Calculated properties

formula & symmetry & theory & result & experimental value \\
\hline
tetragonal KAu4In4 & P4_2/nmc, No. 137 & r2SCAN+rVV10 & density 9.75 g/cm³; energy above competing phases 18 meV/atom; cohesive energy 3.25 eV/atom; states at Fermi level 0.42 per eV per atom & - \\
hexagonal Tc6RuRh & P-6m2, No. 187 & DFT-r2SCAN & density 11.71 g/cm³; cohesive energy 6.22 eV/atom; states at Fermi level 0.887 per eV per atom & - \\
hexagonal GaRhO3 & P6_3/mmc, No. 194 & DFT-r2SCAN & density 6.98 g/cm³; energy above competing phases 17 meV/atom; cohesive energy 4.83 eV/atom & - \\
calcium metagermanate perovskite & Pnma, No. 62 & DFT-r2SCAN & density 5.15 g/cm³; energy above competing phases 65 meV/atom; cohesive energy 5.37 eV/atom & density = 5.17 g/cm³ (perovskite) \\
rhombohedral ScMg4 & R-3m, No. 166 & DFT-r2SCAN & density 2.07 g/cm³; energy above competing phases 36 meV/atom; cohesive energy 2.16 eV/atom; states at Fermi level 0.61 per eV per atom & - \\
tetragonal LaBi2O4I & P4/mmm, No. 123 & DFT-r2SCAN & density 7.89 g/cm³; energy above competing phases -55 meV/atom; cohesive energy 4.69 eV/atom & - \\
YZnAlC2 & P3m1 & DFT-r2SCAN & density 5.30 g/cm³; energy above competing phases 150 meV/atom; cohesive energy 5.14 eV/atom & - \\
rhombohedral ReSi2CN3 & R3m, No. 160 & r2SCAN+rVV10 & density 6.79 g/cm³; energy above competing phases 187 meV/atom; cohesive energy 6.41 eV/atom & - \\